Simulation summary

r2SCAN gives IrCu2O6 (space group Pnnm) a C44 of 71.7 GPa, a C55 of 74.3 GPa and a C66 of 42.9 GPa.